DFT results

According to PET-MAD-S 1.6 (machine-learned potential), triclinic SiO2 (silicon dioxide) in P1 (biaxially strained by -1% in the (001) plane) has a strain-induced change in total energy of 0.978 meV atom⁻¹ and a half-trace of the in-plane stress tensor (compression negative) of -0.881 GPa. At the PBE level, rhombohedral In5Ga2P4As3 in R3m (biaxially strained by +1% in the (11-20) plane) shows a strain-induced change in total energy of 1.742 meV atom⁻¹ and a half-trace of the in-plane stress tensor (compression negative) of 1.106 GPa.